First-principles data

## 4H-SiC, silicon-site vacancy (V_Si), 4H polytype, charge -1, spin 3/2, on the hexagonal site of Si, about C3v symmetry, nucleus: C with 4 Si at 1.88 to 1.91 Å, 2.96 Å from the atom with the most spin, mean of 6 alike
HSE06 hybrid DFT results
isotropic HFCC for ¹³C: 4.27 MHz
anisotropic ¹³C HFC A_aniso (A∥ = A_iso + 2A_aniso): 1.36 MHz
spin-up minus spin-down electron count in the atom's Voronoi cell: 0.035 electrons
local s-channel spin population (PAW-sphere projection): 0.002 electrons
p-orbital spin population in the atom's PAW sphere: 0.020 electrons